DFT results

At the DFT (PBEsol) level, Cd8SSe7 [Pm] (+6.75% shear strain between [100] and [001]) shows a mean NN distance of 2.608 Å, a d_min(Se–first shell) of 2.625 Å and a maximum first-shell bond length around selenium of 2.659 Å.
At the rev-vdW-DF2 level, WMo3Te8 [Imm2] (+3% shear strain between [001] and [010]) shows a mean NN distance of 2.729 Å, a d_min(Te–first shell) of 2.727 Å and a maximum first-shell bond length around tellurium of 2.737 Å.